Simulation summary

Within DFT-PBEsol, Er2O2Se(11-20) surface (P-3m1) (slab thickness = 3.7 Å) is found to have a largest spin moment on one atom of 2.771 μB.
Within TASK, MgFe2P2O8 (P1) is found to have a largest spin moment on one atom of 3.787 μB.
Within DFT (LDA), Nb_{Si} (site 2 of 4) in SiO2 (P1) (12.5% Nb doping) (remark: doubtful: differences from other cells or methods may come from unequal k-meshes, smearings or other settings) is found to have a largest spin moment on one atom of 0.727 μB.
K2PuCl6 (C2/m) was studied in DFT-r2SCAN (remark: doubtful: the run may have ended in a false, metastable or unconverged electronic or spin state), where its largest spin moment on one atom equals 4.346 μB.